Task: estimate the HSE06 result for V_O defect in the interface region of a-La2O3 on a-SiO2 (3.1 Å into the amorphous La2O3 from interface 1, at a site bonded to 4 La) (remark: one site in one model; one charge is only metastable; the glass itself may hold the carrier; not converged with the cell's size; a charge may be bound only by the small cell; this method missed its lab check).
Answer: Fermi level above the amorphous La2O3 VBM at which charge states -1 and -2 have equal formation energy 4.78 eV, CTL (-1/-2) depth below the a-La2O3 CBM -0.06 eV, Fermi level above the amorphous SiO2 VBM at which charge states -1 and -2 have equal formation energy 6.89 eV and CTL (-1/-2) depth below the a-SiO2 CBM 0.58 eV

Q: What does LDA give for an α-In2Se3-type monolayer of AlGaS2Se (S-Al-Se-Ga-S from the bottom) (the polar form is the one with its fourfold metal below, in a form that is polar, but stacked as AbBaC, on the polar form's lattice) (remark: not checked against measurements)?
A: The total energy referenced to the polar state is -14.78 meV per 5-atom cell.

Task: estimate the B3LYP-D4/C-PCM result for the second transition state in the aqueous cleavage of the Si-Ge bond of Si(GeH3)(OH)2-GeH3 (a cluster model of SiGe) by HF2⁻ (2 further explicit waters, etchant at 1 mol/L, associative path; at this point: Si-Ge breaks).
Answer: distance between the central Si and the leaving Ge 3.152 angstrom and imaginary frequency (absolute value) 57 1/cm

Q: What does r²SCAN ΔSCF on r²SCAN+rVV10 geometries give for a surface Hf atom (bonded to 5 O, and to Cl of the adsorbate; 0.8 Å below the adsorbate-free surface's top heavy atom) beside the adsorbed product of the step TiCl3* → TiCl2* + Cl* (earlier: TiCl4 dissociates at its bond to Cl) on clean m-HfO2(-111) (coverage 0.76 per nm²) (remark: its lab check passed, but had no case like this; the product may have lower forms; less sure for a transition metal in a compound)?
A: The E_B(Hf 4f7/2) − E_B(substrate Hf 4f7/2) is 0.04 eV, the Hf 4f7/2 XPS shift due to initial-state effects, measured from the substrate's own peak is -0.13 eV and the final-state contribution to the Hf 4f7/2 core-level shift relative to the substrate peak is 0.17 eV.

Task: estimate the r²SCAN ΔSCF on HSE06 geometries result for an added S atom (bonded to 3 Ga at 2.27 to 2.28 Å; 0.5 Å into the Al0.25Ga0.75N from the interface at the N face (000-1) of Al0.25Ga0.75N) at an N dangling bond (backed by three Ga) with S in place of the N (charge 0; 0.5 Å into the Al0.25Ga0.75N from the interface at the N face (000-1) of Al0.25Ga0.75N) in a stack of Al2O3/Al0.25Ga0.75N(0001) interface (remark: atoms' shifts narrowly missed their lab check; one small model of the interface; the glass has partly ordered).
Answer: S 2p3/2 core-level energy below the Al0.25Ga0.75N valence band maximum, with one-point calibration to experiment 160.53 eV

Task: estimate the B3LYP-D4/C-PCM result for the second transition state in the aqueous cleavage of the Ge-O bond of GeF3-OSi(OH)3 (a cluster model of a silicate of Ge) by acid hydrolysis with H3O⁺ (3 further explicit waters, etchant at 1 mol/L, associative path; at this point: Ge-O forms).
Answer: distance between the central Ge and the leaving O 1.756 angstrom, imaginary frequency (absolute value) 77 1/cm, r(Ge–O, forming) 3.122 angstrom and angle between the forming bond and the leaving-group bond 74 deg

Task: estimate the PBEsol at r²SCAN's lattice result for N on O's site in β-Ga2O3 (C2/m) (charge 0, at a 3-fold site of O, Cs symmetry).
Answer: ⟨d(N–Ga)⟩ over 3 Ga neighbors of the defect N 1.895 angstrom

Q: What does ωB97M-V/SMD//B3LYP-D4 give for In–As bond cleavage in In(OH)2(H2O)-AsH2 (a cluster model of InAs) by HF in aqueous solution (no further explicit waters, etchant at 1 mol/L, a path on which the metal first binds the new group) (remark: this method missed its lab check; includes the metal's uptake of water; the metal may hold too few waters)?
A: The relative electronic energy of the pre-reactive complex (separated reactants set to zero) is -74.4 kJ mol⁻¹, the electronic energy of the first transition state relative to the separated reactants (2 H transfers) is 34.8 kJ/mol, the electronic energy of the first intermediate relative to the separated reactants (with the bond whole and no new group other than water on the metal) is 0.8 kJ/mol, the ΔE_el of the second saddle point vs. separated reactants, In-F forms and H transfer is 14.1 kJ mol⁻¹, the E_el(INT2) − E_el(separated reactants) with the bond intact and a new non-H2O ligand on the metal is -27.8 kJ mol⁻¹ and the ΔE_el of the In–As bond-breaking transition state TS3 vs. separated reactants is -7.5 kJ mol⁻¹.